Calculated properties

1. Cs3ScV2O8 [P-3m1]: DFT-r2SCAN calculated energy band gap 3.52 eV
2. wurtzite AlP [P63mc], neutral P interstitial, 36-atom cell: DFT-HSE06 calculated gap between the highest occupied and lowest unoccupied levels 0.402 eV, maximum spin magnetic moment on a single atom 0.137 μB
3. Ta2WCN2 [Amm2]: PET-OMAD-S (machine-learned potential) lowest ω_opt(Γ) (< 0 if imaginary) 157.9 cm-1
4. Ti2MnCo [P4/mmm]: RPBE net spin moment 0.04 μ_B/atom
5. GeSi2N4 [Imma], C substituting for N (next to 1 Ge and 3 Si), 1 in 16: DFT-r2SCAN net spin magnetic moment per cell 1 μB, maximum spin magnetic moment on a single atom 0.335 μB
6. (11-20)-oriented omega-phase Ti surface, 4.5 Å thick film: DFT-PBE work function φ 3.32 eV [expt.: Ti (P63/mmc): work function 4.3 eV]
7. MgSn2Br6 [P-31m]: DFT-PBEsol bulk elastic modulus 33 GPa
8. WMoVS6 [Cm], nanosheet, thickness 1 layer: rev-vdW-DF2 cleavage energy Ecl 0.43 J/m²